Calculations on tetragonal Zr4CN3 (space group P4/mmm, No. 123) (temperature: 300) with PET-OMAD, anharmonic (SCPH), on a structure that the potential relaxed and DFT didn't yield a lowest static mode wavenumber in the superlattice at 300 K from SCPH using a machine-learned force field of 69 cm⁻¹, a static ω of the softest cell-doubling phonon (T = 300 K, SCPH, ML potential) of 69 cm⁻¹, a σ^A(300 K) from SCPH using an ML potential of 0.16, a F_vib(300 K, SCPH, MLIP) of 39.9 meV per atom and an onset temperature of phonon stability (SCPH, ML potential) of 0.0 K.
Calculations on cubic CsGeI3 (space group Pm-3m, No. 221) (temperature: 300) with PET-OMAD, anharmonic (SCPH) (on a structure that the potential relaxed and DFT didn't) yield a lowest static mode wavenumber in the superlattice at 300 K from SCPH using a machine-learned force field of -8 cm⁻¹, a static ω of the softest cell-doubling phonon (T = 300 K, SCPH, ML potential) of 9 cm⁻¹, a static-limit frequency of the softest q = 0 optical phonon (if polar) at 300 K from SCPH with a machine-learned force field of -8 cm⁻¹, a σ^A(300 K) from SCPH using an ML potential of 0.71, a F_vib(300 K, SCPH, MLIP) of -113.2 meV per atom and an onset temperature of phonon stability (SCPH, ML potential) of 340 K.
Calculations on orthorhombic SrLaO2I (space group Cmcm, No. 63) (temperature: 300) with PET-MAD, anharmonic (SCPH), on a structure that the potential relaxed and DFT didn't yield a lowest static mode wavenumber in the superlattice at 300 K from SCPH using a machine-learned force field of 15 cm⁻¹, a static ω of the softest cell-doubling phonon (T = 300 K, SCPH, ML potential) of 23 cm⁻¹, a static-limit frequency of the softest q = 0 optical phonon (if polar) at 300 K from SCPH with a machine-learned force field of 44 cm⁻¹, a σ^A(300 K) from SCPH using an ML potential of 0.22, a F_vib(300 K, SCPH, MLIP) of -17.3 meV per atom and an onset temperature of phonon stability (SCPH, ML potential) of 0.0 K.
With PET-OMAD, anharmonic (SCPH) (on a structure that the potential relaxed and DFT didn't), we obtain for orthorhombic AgCaCl3 (space group Cmcm, No. 63) (temperature: 300) a lowest static mode wavenumber in the superlattice at 300 K from SCPH using a machine-learned force field of -28 cm⁻¹, a static ω of the softest cell-doubling phonon (T = 300 K, SCPH, ML potential) of -28 cm⁻¹ and a σ^A(300 K) from SCPH using an ML potential of 0.51.
With PET-OMAD, anharmonic (SCPH) (on a structure that the potential relaxed and DFT didn't), we obtain for rhombohedral Ag2SrCaCl6 (space group R-3, No. 148) (temperature: 300) a lowest static mode wavenumber in the superlattice at 300 K from SCPH using a machine-learned force field of 18 cm⁻¹, a static ω of the softest cell-doubling phonon (T = 300 K, SCPH, ML potential) of 21 cm⁻¹, a σ^A(300 K) from SCPH using an ML potential of 0.45, a F_vib(300 K, SCPH, MLIP) of -53.0 meV per atom and an onset temperature of phonon stability (SCPH, ML potential) of 0.0 K.
Calculations on tetragonal NaAu4Al4 (space group I422, No. 97) (temperature: 300) with PET-OMAD, anharmonic (SCPH), on a structure that the potential relaxed and DFT didn't yield a lowest static mode wavenumber in the superlattice at 300 K from SCPH using a machine-learned force field of 22 cm⁻¹, a static ω of the softest cell-doubling phonon (T = 300 K, SCPH, ML potential) of 22 cm⁻¹, a lattice anharmonicity σ for thermal plus zero-point displacements at 300 K by SCPH with a machine-learning force field of 0.25, a F_vib(300 K, SCPH, MLIP) of -33.7 meV per atom, an onset temperature of phonon stability (SCPH, ML potential) of 0.0 K and a MLIP-based SCPH anharmonicity σ at T = 300 K excluding zero-point fluctuations of 0.25.
With PET-OMAD, anharmonic (SCPH) (on a structure that the potential relaxed and DFT didn't), we obtain for cubic Ba3PBr3 (space group Pm-3m, No. 221) (temperature: 300) a lowest static mode wavenumber in the superlattice at 300 K from SCPH using a machine-learned force field of 19 cm⁻¹, a static ω of the softest cell-doubling phonon (T = 300 K, SCPH, ML potential) of 19 cm⁻¹, a static-limit frequency of the softest q = 0 optical phonon (if polar) at 300 K from SCPH with a machine-learned force field of 28 cm⁻¹, a σ^A(300 K) from SCPH using an ML potential of 0.31, a F_vib(300 K, SCPH, MLIP) of -75.3 meV per atom and an onset temperature of phonon stability (SCPH, ML potential) of 0.0 K.
Calculations on rhombohedral LiSbTe2 (space group R-3m, No. 166) (temperature: 300) with PET-OMAD, anharmonic (SCPH) (on a structure that the potential relaxed and DFT didn't) yield a lowest static mode wavenumber in the superlattice at 300 K from SCPH using a machine-learned force field of 19 cm⁻¹, a static ω of the softest cell-doubling phonon (T = 300 K, SCPH, ML potential) of 26 cm⁻¹, a static-limit frequency of the softest q = 0 optical phonon (if polar) at 300 K from SCPH with a machine-learned force field of 57 cm⁻¹, a σ^A(300 K) from SCPH using an ML potential of 0.37, a F_vib(300 K, SCPH, MLIP) of -57.8 meV per atom and an onset temperature of phonon stability (SCPH, ML potential) of 0.0 K.
Calculations on tetragonal AgBiF4 (space group P4/mmm, No. 123) (temperature: 300) with PET-OMAD, anharmonic (SCPH) (on a structure that the potential relaxed and DFT didn't) yield a lowest static mode wavenumber in the superlattice at 300 K from SCPH using a machine-learned force field of -48 cm⁻¹, a static ω of the softest cell-doubling phonon (T = 300 K, SCPH, ML potential) of -48 cm⁻¹, a static-limit frequency of the softest q = 0 optical phonon (if polar) at 300 K from SCPH with a machine-learned force field of 61 cm⁻¹ and a σ^A(300 K) from SCPH using an ML potential of 0.42.
Calculations on rhombohedral Th3ScPb3Bi (space group R3m, No. 160) (temperature: 300) with PET-OMat, anharmonic (SCPH), on a structure that the potential relaxed and DFT didn't yield a lowest static mode wavenumber in the superlattice at 300 K from SCPH using a machine-learned force field of 21 cm⁻¹, a static ω of the softest cell-doubling phonon (T = 300 K, SCPH, ML potential) of 21 cm⁻¹, a lattice anharmonicity σ for thermal plus zero-point displacements at 300 K by SCPH with a machine-learning force field of 0.21, a F_vib(300 K, SCPH, MLIP) of -72.5 meV per atom and an onset temperature of phonon stability (SCPH, ML potential) of 0.0 K.
With PET-OMAD, anharmonic (SCPH), on a structure that the potential relaxed and DFT didn't, we obtain for cubic Li2TlPb (space group Fm-3m, No. 225) (temperature: 300) a lowest static mode wavenumber in the superlattice at 300 K from SCPH using a machine-learned force field of 21 cm⁻¹, a static ω of the softest cell-doubling phonon (T = 300 K, SCPH, ML potential) of 23 cm⁻¹, a σ^A(300 K) from SCPH using an ML potential of 0.38, a F_vib(300 K, SCPH, MLIP) of -51.6 meV per atom and an onset temperature of phonon stability (SCPH, ML potential) of 0.0 K.
Calculations on monoclinic K2Dy3O(BO3)3 (space group Cm, No. 8) (temperature: 300) with PET-OMat, anharmonic (SCPH), on a structure that the potential relaxed and DFT didn't yield a lowest static mode wavenumber in the superlattice at 300 K from SCPH using a machine-learned force field of 24 cm⁻¹, a static ω of the softest cell-doubling phonon (T = 300 K, SCPH, ML potential) of 24 cm⁻¹, a static-limit frequency of the softest q = 0 optical phonon (if polar) at 300 K from SCPH with a machine-learned force field of 49 cm⁻¹, a lattice anharmonicity σ for thermal plus zero-point displacements at 300 K by SCPH with a machine-learning force field of 0.24, a F_vib(300 K, SCPH, MLIP) of 48.5 meV per atom and an onset temperature of phonon stability (SCPH, ML potential) of 0.0 K.
Calculations on cubic CsScO2 (space group Fd-3m, No. 227) (temperature: 300) with PET-OMAD, anharmonic (SCPH) (on a structure that the potential relaxed and DFT didn't) yield a lowest static mode wavenumber in the superlattice at 300 K from SCPH using a machine-learned force field of -79 cm⁻¹, a static ω of the softest cell-doubling phonon (T = 300 K, SCPH, ML potential) of -78 cm⁻¹ and a σ^A(300 K) from SCPH using an ML potential of 0.59.
Calculations on cubic TlInI2 (space group Fm-3m, No. 225) (temperature: 300) with PET-OMat, anharmonic (SCPH) (on a structure that the potential relaxed and DFT didn't) yield a lowest static mode wavenumber in the superlattice at 300 K from SCPH using a machine-learned force field of 9 cm⁻¹, a static ω of the softest cell-doubling phonon (T = 300 K, SCPH, ML potential) of 9 cm⁻¹, a static-limit frequency of the softest q = 0 optical phonon (if polar) at 300 K from SCPH with a machine-learned force field of 17 cm⁻¹, a σ^A(300 K) from SCPH using an ML potential of 0.69 and a F_vib(300 K, SCPH, MLIP) of -138.2 meV per atom.
Calculations on LiGaGeO4 (space group I-4) (temperature: 300) with PET-MAD, anharmonic (SCPH), on a structure that the potential relaxed and DFT didn't yield a lowest static mode wavenumber in the superlattice at 300 K from SCPH using a machine-learned force field of 56 cm⁻¹, a static ω of the softest cell-doubling phonon (T = 300 K, SCPH, ML potential) of 58 cm⁻¹, a static-limit frequency of the softest q = 0 optical phonon (if polar) at 300 K from SCPH with a machine-learned force field of 201 cm⁻¹, a σ^A(300 K) from SCPH using an ML potential of 0.21, a F_vib(300 K, SCPH, MLIP) of 51.3 meV per atom and an onset temperature of phonon stability (SCPH, ML potential) of 0.0 K.
Calculations on cubic Ba2AgSb (space group Fm-3m, No. 225) (temperature: 300) with PET-OMat, anharmonic (SCPH) (on a structure that the potential relaxed and DFT didn't) yield a lowest static mode wavenumber in the superlattice at 300 K from SCPH using a machine-learned force field of 26 cm⁻¹, a static ω of the softest cell-doubling phonon (T = 300 K, SCPH, ML potential) of 38 cm⁻¹, a static-limit frequency of the softest q = 0 optical phonon (if polar) at 300 K from SCPH with a machine-learned force field of 54 cm⁻¹, a σ^A(300 K) from SCPH using an ML potential of 0.29, a F_vib(300 K, SCPH, MLIP) of -94.7 meV per atom and an onset temperature of phonon stability (SCPH, ML potential) of 0.0 K.
With PET-OMAD, anharmonic (SCPH), on a structure that the potential relaxed and DFT didn't, we obtain for hexagonal BaNi2Ge (space group P63/mmc, No. 194) (temperature: 300) a lowest static mode wavenumber in the superlattice at 300 K from SCPH using a machine-learned force field of 20 cm⁻¹, a static ω of the softest cell-doubling phonon (T = 300 K, SCPH, ML potential) of 20 cm⁻¹, a lattice anharmonicity σ for thermal plus zero-point displacements at 300 K by SCPH with a machine-learning force field of 0.24, a F_vib(300 K, SCPH, MLIP) of -39.8 meV per atom and an onset temperature of phonon stability (SCPH, ML potential) of 0.0 K.
Calculations on rhombohedral Ag2CaCdBr6 (space group R-3, No. 148) (temperature: 300) with PET-OMAD, anharmonic (SCPH) (on a structure that the potential relaxed and DFT didn't) yield a lowest static mode wavenumber in the superlattice at 300 K from SCPH using a machine-learned force field of 17 cm⁻¹, a static ω of the softest cell-doubling phonon (T = 300 K, SCPH, ML potential) of 23 cm⁻¹, a σ^A(300 K) from SCPH using an ML potential of 0.44, a F_vib(300 K, SCPH, MLIP) of -73.7 meV per atom and an onset temperature of phonon stability (SCPH, ML potential) of 0.0 K.
With PET-OMAD, anharmonic (SCPH) (on a structure that the potential relaxed and DFT didn't), we obtain for hexagonal PbBr2 (space group P-62m, No. 189) (temperature: 300) a lowest static mode wavenumber in the superlattice at 300 K from SCPH using a machine-learned force field of -21 cm⁻¹, a static ω of the softest cell-doubling phonon (T = 300 K, SCPH, ML potential) of -21 cm⁻¹, a static-limit frequency of the softest q = 0 optical phonon (if polar) at 300 K from SCPH with a machine-learned force field of -8 cm⁻¹ and a σ^A(300 K) from SCPH using an ML potential of 0.65.
Calculations on tetragonal Li2CuSi2 (space group I41/amd, No. 141) (temperature: 300) with PET-OMAD, anharmonic (SCPH), on a structure that the potential relaxed and DFT didn't yield a lowest static mode wavenumber in the superlattice at 300 K from SCPH using a machine-learned force field of 43 cm⁻¹, a static ω of the softest cell-doubling phonon (T = 300 K, SCPH, ML potential) of 80 cm⁻¹, a lattice anharmonicity σ for thermal plus zero-point displacements at 300 K by SCPH with a machine-learning force field of 0.24, a F_vib(300 K, SCPH, MLIP) of 23.5 meV per atom and an onset temperature of phonon stability (SCPH, ML potential) of 0.0 K.
Calculations on monoclinic BaPb2Sn2Te5 (space group C2/m, No. 12) (temperature: 300) with PET-OMAD, anharmonic (SCPH) (on a structure that the potential relaxed and DFT didn't) yield a lowest static mode wavenumber in the superlattice at 300 K from SCPH using a machine-learned force field of 15 cm⁻¹, a static ω of the softest cell-doubling phonon (T = 300 K, SCPH, ML potential) of 20 cm⁻¹, a static-limit frequency of the softest q = 0 optical phonon (if polar) at 300 K from SCPH with a machine-learned force field of 24 cm⁻¹, a σ^A(300 K) from SCPH using an ML potential of 0.36, a F_vib(300 K, SCPH, MLIP) of -88.1 meV per atom and an onset temperature of phonon stability (SCPH, ML potential) of 50 K.
Calculations on rhombohedral PbGeTe2 (space group R-3m, No. 166) (temperature: 300) with PET-OMAD, anharmonic (SCPH) (on a structure that the potential relaxed and DFT didn't) yield a lowest static mode wavenumber in the superlattice at 300 K from SCPH using a machine-learned force field of 25 cm⁻¹, a static ω of the softest cell-doubling phonon (T = 300 K, SCPH, ML potential) of 29 cm⁻¹, a static-limit frequency of the softest q = 0 optical phonon (if polar) at 300 K from SCPH with a machine-learned force field of 41 cm⁻¹, a σ^A(300 K) from SCPH using an ML potential of 0.35, a F_vib(300 K, SCPH, MLIP) of -78.3 meV per atom and an onset temperature of phonon stability (SCPH, ML potential) of 0.0 K.
Calculations on orthorhombic CaLaO2I (space group Cmcm, No. 63) (temperature: 300) with PET-MAD, anharmonic (SCPH), on a structure that the potential relaxed and DFT didn't yield a lowest static mode wavenumber in the superlattice at 300 K from SCPH using a machine-learned force field of 14 cm⁻¹, a static ω of the softest cell-doubling phonon (T = 300 K, SCPH, ML potential) of 22 cm⁻¹, a static-limit frequency of the softest q = 0 optical phonon (if polar) at 300 K from SCPH with a machine-learned force field of 43 cm⁻¹, a σ^A(300 K) from SCPH using an ML potential of 0.22, a F_vib(300 K, SCPH, MLIP) of -8.9 meV per atom and an onset temperature of phonon stability (SCPH, ML potential) of 0.0 K.
Calculations on NaAg2YCl6 (space group R-3) (temperature: 300) with PET-OMAD, anharmonic (SCPH) (on a structure that the potential relaxed and DFT didn't) yield a lowest static mode wavenumber in the superlattice at 300 K from SCPH using a machine-learned force field of 16 cm⁻¹, a static ω of the softest cell-doubling phonon (T = 300 K, SCPH, ML potential) of 18 cm⁻¹, a σ^A(300 K) from SCPH using an ML potential of 0.43, a F_vib(300 K, SCPH, MLIP) of -52.9 meV per atom and an onset temperature of phonon stability (SCPH, ML potential) of 0.0 K.